Calculated properties

[B3LYP-D4/C-PCM with no outer waters] aqueous [TiO(C2H3O2)2(OH)2]²⁻, distorted octahedral, singlet, ligand bound by 3 carboxyl O; ligand, in any protonation state: acetate: max. harmonic vib. freq. = 3791 cm⁻¹
[B3LYP-D4/C-PCM with no outer waters] aqueous [Hf(H₃SiO₄)₂(OH)₃(H₂O)]⁻ ion, octahedral, singlet, ligand bound by 2 O, protonated at O ×6; ligand, in any protonation state: silicate: max. harmonic vib. freq. = 3848 cm⁻¹
[B3LYP-D4/C-PCM with no outer waters] aqueous [Zr(H3SiO4)2(H2O)6]²⁺, dodecahedral, singlet, ligand bound by 2 O, protonated at O ×6; ligand, in any protonation state: silicate: max. harmonic vib. freq. = 3832 cm⁻¹
[B3LYP-D4/C-PCM with no outer waters] [Ba(HO₂)(OH)(H₂O)₆] in water, distorted square antiprismatic, singlet, ligand bound by 1 OH, protonated at coordinated O; ligand, in any protonation state: peroxide: max. harmonic vib. freq. = 3843 cm⁻¹
[B3LYP-D4/C-PCM with no outer waters] aqueous [Ce(C₄H₅NO₄)(H₂O)₆]⁺ ion, tricapped trigonal prismatic, doublet, ligand bound by 1 amine N and 2 carboxyl O; ligand, in any protonation state: L-aspartate: max. harmonic vib. freq. = 3845 cm⁻¹
[B3LYP-D4/C-PCM with no outer waters] [Hf(C₆H₄NO₂)(OH)₃(H₂O)₂] in water, capped octahedral, singlet, ligand bound by 1 carboxyl O and 1 ring N; ligand, in any protonation state: picolinate: max. harmonic vib. freq. = 3831 cm⁻¹
[B3LYP-D4/C-PCM with no outer waters] aqueous [Ta(C₃H₄O₃)(OH)₄]⁻ ion, distorted octahedral, singlet, ligand bound by 1 alcohol O and 1 carboxyl O; ligand, in any protonation state: L-lactate: max. harmonic vib. freq. = 3832 cm⁻¹
[B3LYP-D4/C-PCM with no outer waters] aqueous [Ce(C₆H₅O₇)(OH)(H₂O)₄]⁻ ion, distorted dodecahedral, doublet, ligand bound by 1 alcohol OH and 2 carboxyl O, protonated at coordinated alcohol O; ligand, in any protonation state: citrate: max. harmonic vib. freq. = 3837 cm⁻¹